CoSi2(110)/InBi(001) by r²SCAN+rVV10 → ideal work of separation (W_sep) 1.08 J/m², smallest cross-interface atomic separation 2.45 angstrom, V_CPD 0.54 eV
Fd-3m MgSc2S4(110) on F-43m SiC(110) by r²SCAN+rVV10 → ideal work of separation (W_sep) 1.32 J/m², smallest cross-interface atomic separation 2.11 angstrom, interface dipole barrier -0.37 eV